Simulation summary

crystal & symmetry & method & remark & E_f [eV/atom] & experiment \\
\hline
K2TaSbO6 & P4/mmm & r2SCAN meta-GGA & - & -2.37 & - \\
PtCuAl2 & P-3m1 & r2SCAN meta-GGA & doubtful: it includes the strain energy of another functional's geometry & -0.48 & - \\
CsTlHfF6 & P3m1 & GGA-PBE & - & -3.17 & - \\
Ga2Mg3Pt3 & Pmm2 & SevenNet-l3i5 (machine-learned potential) & - & -0.60 & - \\
Cu2P2S7 & C2/m & GGA-PBEsol & - & -0.01 & - \\
SnSiSb2 & P4/mmm & MACE-MPA-0 (machine-learned potential) & - & 0.32 & - \\
Rb4Sb3Br3 & Cm & PET-OMAD-S (machine-learned potential) & - & -0.96 & - \\
Cu2AgSb & F-43m & PET-OMat-S (machine-learned potential) & - & 0.22 & - \\
GaTlSeTe & R3m & RPBE+D3 & - & -0.29 & - \\
diopside (calcium magnesium metasilicate) & - & SevenNet-l3i5 (machine-learned potential) & - & -2.93 & formation enthalpy = -765.4 kcal/mol (diopside, 298 K) \\
MoH & P42/mmc & PET-MAD-S 1.6 (machine-learned potential) & - & 0.20 & - \\
ZnSnAs2 & R3m & GGA-PBEsol & - & -0.12 & ZnSnAs2 (I-42d): formation enthalpy = -58.6 kJ/mol \\
Al2SeS & P-6m2 & rev-vdW-DF2 & - & -0.87 & - \\
Zr2Cd2P3Cl3 & C2/m & r2SCAN+D3(BJ) & doubtful: it includes the strain energy of another functional's geometry & -0.97 & - \\
MoReO6 & P4/mmm & GGA-PBE & - & -1.79 & - \\
γ-Nb4N3 & I4/mmm & DFT-LDA & doubtful: it includes the strain energy of another functional's geometry & -1.55 & - \\
HfSrLi2Ge2 & P-62m & GGA-PBE & - & -0.46 & - \\
Mg6SSe3Te2 & P3m1 & PET-OMat-S+D3(BJ) (machine-learned potential) & - & -1.11 & - \\
ZrCrN2 & P4/mmm & SevenNet-l3i5 (machine-learned potential) & - & -0.96 & - \\
MnAlCsO4 & Imm2 & PBE+U & - & -2.33 & - \\
Al4PAs3 & Pm & GGA-PBEsol & - & -0.46 & - \\
Na2HCl & R-3m & GGA-PBEsol & - & -1.00 & - \\
AlIn3P2N2 & Amm2 & PET-OMat-S+D3(BJ) (machine-learned potential) & - & -0.15 & - \\
manganese ferrite & Fd-3m & GGA-PBE & doubtful: it includes the strain energy of another functional's geometry & -1.29 & formation enthalpy = -292.8 kcal/mol (spinel, 298 K, galvanic cell EMF) \\